Mg₂ZnCdCl₈ in P-1, No. 2 was studied in PBE+D3(BJ), where its mean distance from Zn to its 6 nearest neighbours equals 2.492 Å.